formula	space group	system	method	remark	surface formation energy [J/m²]
Sc₂InN₃(101̄0) slab	P3̄m1	d_slab = 8.4 Å	PET-OMAD-S (machine-learned potential)	-	2.90
FeB-type titanium monosilicide(010) slab	-	d_slab = 7.2 Å	WC	doubtful: it includes the strain energy of another functional's geometry	2.21
HfZr	P-6m2	(11-20) surface, 6.3 Å film	r²SCAN	-	1.89
VTiHfN₃(010) slab	Imm2	d_slab = 4.4 Å	r²SCAN	doubtful: it includes the strain energy of another functional's geometry	1.56
HfSiC₂(112̄0) slab	R3m	d_slab = 9.9 Å	SevenNet-l3i5 (machine-learned potential)	doubtful: the cell, or its vacuum, may be too small for this result	1.03
cubic argentous oxide(111) slab	-	d_slab = 5.4 Å	SevenNet-l3i5 (machine-learned potential)	-	0.44
HfMgN₂(110) slab	I4̄2d	d_slab = 8.6 Å	GGA-PBE	-	1.76
Ti₄CN(100) slab	C2/m	d_slab = 8.9 Å	GGA-PBE	-	2.00